Ca₂TiTaN₄ (P2/m) | DFT-r2SCAN | average Bader charge of Ca: 1.38 e | average Bader charge of Ti: 1.98 e | average Bader charge of Ta: 2.45 e | average Bader charge of N: -1.80 e
SrScPt₂Cu (I4̄m2) | DFT-r2SCAN | average Bader charge of Sr: 1.39 e | average Bader charge of Sc: 1.61 e | average Bader charge of Pt: -1.42 e | average Bader charge of Cu: -0.16 e
Ca₃LaPt₂ (Pmc2₁) | DFT-r2SCAN | average Bader charge of Ca: 1.26 e | average Bader charge of La: 1.27 e | average Bader charge of Pt: -2.52 e
Ca₅Mg₂In (Pbam) | DFT-r2SCAN | average Bader charge of Ca: 1.17 e | average Bader charge of Mg: -1.67 e | average Bader charge of In: -2.52 e
NiIr (R-3m) | DFT-r2SCAN | average Bader charge of Ni: 0.14 e | average Bader charge of Ir: -0.14 e
BaSc₄Zn₅ (P4/mmm) | DFT-r2SCAN | average Bader charge of Ba: 0.90 e | average Bader charge of Sc: 1.44 e | average Bader charge of Zn: -1.34 e
Ni₁₂ZnSb₃ (P4/mmm) | DFT-r2SCAN | average Bader charge of Ni: -0.11 e | average Bader charge of Zn: 0.31 e | average Bader charge of Sb: 0.34 e
YScAg₂ (P4/mmm) | DFT-r2SCAN | average Bader charge of Y: 1.61 e | average Bader charge of Sc: 1.52 e | average Bader charge of Ag: -1.56 e
Ag₂(NH₃)₄SO₄ (P4̄2₁c) | r2SCAN+rVV10 | average Bader charge of Ag: 0.49 e | average Bader charge of O: -1.43 e | average Bader charge of N: -1.20 e | average Bader charge of H: 0.46 e | average Bader charge of S: 4.06 e
BaNiIrZn (R3m) | DFT-r2SCAN | average Bader charge of Ba: 1.26 e | average Bader charge of Ni: -0.20 e | average Bader charge of Ir: -1.15 e | average Bader charge of Zn: 0.09 e
RbK3Na2I6 (C2/m) | r2SCAN+rVV10 | average Bader charge of Rb: 0.80 e | average Bader charge of K: 0.82 e | average Bader charge of Na: 0.88 e | average Bader charge of I: -0.84 e
CsLaSnBr₆ (P312) | r2SCAN+rVV10 | average Bader charge of Cs: 0.87 e | average Bader charge of La: 2.01 e | average Bader charge of Sn: 1.22 e | average Bader charge of Br: -0.68 e